DFT results

r²SCAN predicts that Mg3P4Pd3 (P-43m, no. 215) (on the lattice of Mg3Cu3P4) (remark: doubtful) has a DOS within ~0.2 eV of E_F of 0.431 states/eV per atom.
rSCAN gives BaNbO8P2 (P-3m1, no. 164) (+2.25% shear strain between [0001] and [1-100]) (remark: doubtful: a missing or small moment may come from starting with too little spin, or none) a DOS within ~0.4 eV of E_F of 0.384 states/eV per atom.
DFT-LDA gives Al4Cu2Ru (Cmmm, no. 65) a DOS within ~0.2 eV of E_F of 0.285 states/eV per atom.
optB86b-vdW gives BeNiS4Zn2 (I-42m, no. 121) a total magnetic moment per atom of 0.25 μB/atom.